- cadmium telluride, As atom occupying a Te lattice site adjacent to a Te vacancy, charge +1: DFT-r2SCAN Bader atomic charge at a single Cd site (distance to defect centre: 5.6 Å) 0.57 e, average partial charge from Bader analysis of 4 tellurium atoms 6.1 Å away from the defect center -0.59 e, average partial charge from Bader analysis of 4 tellurium atoms 6.2 Å away from the defect center -0.58 e, Bader atomic charge at a single Te site (distance to defect centre: 6.9 Å) -0.59 e, Bader atomic charge at a single Te site (distance to defect centre: 7.0 Å) -0.59 e
- tetragonal TiTaN2 [No. 141], Cd atom occupying a Ti lattice site, an ordered alloy: DFT-r2SCAN QTAIM atomic charge q(Cd) 1.14 e, magnetic moment on the Cd atom 0 μB, V_rel 7.7 Å3, closest Cd-N contact 2.27 angstrom
- trigonal ditungsten carbide [No. 162], Cd interstitial: DFT-r2SCAN QTAIM atomic charge q(Cd) 0.14 e, magnetic moment on the Cd atom 0 μB, V_rel 17.2 Å3, closest Cd-C contact 2.34 angstrom, closest Cd-W contact 2.55 angstrom